First-principles data

r²SCAN+rVV10 predicts that the etch step (*O)2Si(OH)2 + H2O(g) + H2O(g) → (*O)Si(OH)3 + *OH + H2O(g) (H2O breaking the Si-O back bond, with a second H2O as the proton's relay; once the site has reacted with 1 H2O) on amorphous SiO₂ with 1.4 × 10¹⁴ free OH groups/cm² (initial d(Si-O) = 1.61, 1.62, 1.63, 1.63 Å at the reacting Si, 1.63 Å bond broken, cell area 1.45 nm²) (remark: this method missed its lab check on barriers; one patch of a glass that a learned potential made; one site of one small amorphous model; the barrier may be largely the molecule's release from another site; the surface is metastable, as it has a lower form) has an energy barrier from the adsorbed reactants to the transition state of 0.96 eV, a transition-state energy relative to the separated reactants of -0.45 eV and a reverse barrier from the adsorbed products of 0.26 eV.